DFT results

AsH$_{3}$ on clean anatase TiO$_{2}$(101), coverage 0.86 per nm², intact by ωB97M-V//r²SCAN+rVV10 (remark: not checked against measurements) -> ΔE$_{ads}$ (negative means binding) -0.58 eV
the reaction Hacac* → acac* + H* on Si-terminated MnP-type RhSi(011) (axes b < a < c), Hacac: acetylacetone (enol), acac: acetylacetonate by optB88-vdW//rev-vdW-DF2 (remark: not checked against measurements) -> reaction energy with each species adsorbed separately -0.46 eV
cobalt–rhenium neutral-atom pair in isolation, lowest electronic state found, relative to the separate atoms by scalar-relativistic r²SCAN (remark: not checked against measurements; r2SCAN's free Co atom has a configuration that isn't the lowest in CCSD(T); lacks spin-orbit coupling, which matters here) -> interaction energy ΔE$_{int}$ at 1 Å 131.9 eV, interaction energy ΔE$_{int}$ at 1.1 Å 77.40 eV, interaction energy ΔE$_{int}$ at 1.2 Å 44.78 eV, interaction energy ΔE$_{int}$ at 1.3 Å 25.30 eV, interaction energy ΔE$_{int}$ at 1.4 Å 13.88 eV, interaction energy ΔE$_{int}$ at 1.5 Å 7.234 eV
a-InGaZnO$_{4}$ (low density, 5.24 g/cc), O atom (bonded to 1 In and 2 Ga; 2.78 Å from the defect) at an O vacancy holding one H (charge -1; as H on metal; the missing O was bonded to 2 In and 1 Ga; nearest metals Ga at 1.8 Å, In at 2.2 Å, In at 2.5 Å, Ga at 3.2 Å and In at 3.5 Å) by r²SCAN (remark: not checked against measurements; a learned potential made the glass; metals trap two of the electrons, and in HSE06 such forms are almost never as stable as charge +1; includes a lasting rearrangement of the glass; without the cell's charged background, about 0.2 eV higher per unit of positive charge; with the core hole its sign may differ) -> initial-state contribution to the O 1s binding energy shift from the average over O atoms in the defect-free film 0.22 eV, initial-state O 1s core-level binding energy shift relative to the same atom in the defect-free structure -0.18 eV
α-quartz GeO2 (P3121), interstitial H, charge 0, spin 1/2, about C1 symmetry, nucleus: Ge with 4 O at 1.73 to 1.75 Å, 3.21 Å from the atom with the most spin by r²SCAN on HSE06 geometries (remark: this charge is never the stable one) -> C$_{Q}$(⁷³Ge) 12.9 MHz, integrated spin magnetization in the atom's Voronoi volume 0.018 electrons
gas-phase ion-pair dissociation e⁻ + SO$_{3}$ → SO$_{2}$⁺ + O⁻ + e⁻ by PBE0-D3(BJ)//ωB97X-D3(BJ) (remark: not checked against measurements) -> thermodynamic energy threshold E$_{thr}$ at 0 K 14.41 eV
amorphous HfF4, reaction Hf* + 4 F* + 2 HBr(g) → Hf vacancy + HfF2Br2(g) + 2 HF(g) at a top Hf atom (originally bonded to 6 F), 1.39 nm² cell by HSE06-D3(BJ)//r²SCAN+rVV10 (remark: r2SCAN+rVV10 missed its lab check on which materials etch; one site of one small amorphous model) -> overall reaction energy per atom removed 2.94 eV
clean TiN(100), MoOF4 adsorbed on a full inhibitor layer of acetylacetone (enol) (bound by Hacac → C5H7O2* + ½ H2; 3.4 per nm²), less one molecule per cell,, 1.78 nm² cell by transition-state theory on optB88-vdW//r²SCAN+rVV10 (remark: not checked against measurements; its electronic state is in doubt; with estimated vibrations) -> Arrhenius E$_{a}$ for molecular desorption at 400 °C 3.11 eV, log10 of the rate coefficient for molecular desorption in s⁻¹ at 250 °C -11.6, log10 of the rate coefficient for molecular desorption in s⁻¹ at 400 °C -4.9, log10 of the rate coefficient for molecular desorption in s⁻¹ at 550 °C -0.7
AlN$_{2}$Ti (I4$_{1}$/amd), diffusion of nitrogen-site manganese via nitrogen vacancies, an ordered alloy by optB86b-vdW on r²SCAN geometries (remark: the same calculation in r2SCAN missed its lab check; a lower path may be missing; diffusion in real samples may be far faster) -> activation energy of diffusion with equilibrium vacancies, referenced to N$_{2}$ 6.25 eV
HfAl$_{2}$O$_{5}$ (amorphous), reaction Hf-O + H2O → Hf-OH + H-O of one molecule with one Hf-O bond, at one 2 Å bond picked as typical, with the attacked Hf bonded to 7 O, and the leaving O to 1 Al and 2 Hf at angles of 103° and 121° to the bond by PBE0-D3(BJ) on r²SCAN+rVV10 geometries (remark: a learned potential made the glass) -> calculated band gap E$_{g}$ at Γ of the pristine host (no molecule present) 6.57 eV, calculated E$_{g}$ (supercell, Γ, pre-reaction complex) 6.41 eV
clean platinum (111) surface, MoCl5 adsorbed on a full inhibitor layer of 3-hexyne (bound by hexyne → C6H9* + ½ H2; 3.0 per nm²), less one molecule per cell,, 1.67 nm² cell by r²SCAN+rVV10 -> d$_{min}$(Cl_molecule–Pt_surface) 2.53 angstrom, z-position of the precursor Mo relative to the top heavy atom of the undisturbed layer 0.2 angstrom, Bader net charge of the adsorbate -0.71 e
O vacancy near the interface of SiO$_{2}$ on the polar faces of 4H-SiC, 2.6 Å into the amorphous SiO2 from interface 1, the Si face, (0001), of 4H-SiC against SiO2, at a site bonded to 2 Si by TASK (remark: one site in one model; not converged with the cell's size; the same calculation in HSE06 missed its lab check) -> defect level (+2/0) above E$_{V}$ of 4H-SiC 0.22 eV
hydrogen–lithium neutral-atom pair in isolation, lowest electronic state found, relative to the separate atoms by scalar-relativistic LDA (remark: not checked against measurements) -> interaction energy ΔE$_{int}$ at 1.2 Å -1.798 eV
amorphous In-Ga-Zn-O (In:Ga:Zn = 1:3:6), O atom (bonded to 1 In and 3 Zn; 2.90 Å from the defect) at an O vacancy (charge +2; the missing O was bonded to 1 In and 2 Zn; nearest metals In at 2.3 Å, Zn at 2.6 Å, Zn at 2.9 Å, Zn at 2.9 Å and Zn at 3.1 Å) by r²SCAN (remark: such values missed their lab check; a learned potential made the glass) -> ¹⁷O NMR quadrupolar coupling parameter C_Q -1.44 MHz, quadrupole asymmetry parameter η 0.43
SiHI* ⟶ SiH* + I* at the Ni-terminated (100) facet of δ-phase Ni$_{2}$Si (lattice constants b < a < c) by harmonic transition-state theory on rev-vdW-DF2 (remark: this method missed its lab check on barriers) -> log₁₀ of the forward rate constant k$_{f}$ (s⁻¹) at 200 °C 8.7, log₁₀ of the forward rate constant k$_{f}$ (s⁻¹) at 300 °C 9.4, log₁₀ of the forward rate constant k$_{f}$ (s⁻¹) at 400 °C 9.8, log10 of the reverse rate coefficient in s⁻¹ per surface site at 300 °C, for unit coverages of the reacting species 6.3
the aqueous conversion of [Ni(OH)3(H2O)3] (octahedral, doublet) to [Ni(OH)3(H2O)2] (square pyramidal, doublet), balanced by liquid water by ωB97M-V/SMD//B3LYP-D4 with no outer waters (remark: not checked against measurements) -> standard Gibbs energy change at 25 °C 3.4 kJ mol⁻¹